Calculated properties

| Compound | Symmetry | Case | Method | Total magnetic moment per atom [μB per atom] |
|---|---|---|---|---|
| hexagonal Y2RuFe3(10-10) surface | P63/mmc, hexagonal | 4.4-Å-thick slab | HSE06 | 1.39 |